DFT results

| compound | space group | system | functional | remark | surface energy [J/m2] |
|---|---|---|---|---|---|
| Au3In2Sn | P21/m | (010) surface, 3.8 Å film | rev-vdW-DF2 | doubtful: it includes the strain energy of another functional's geometry | 0.60 |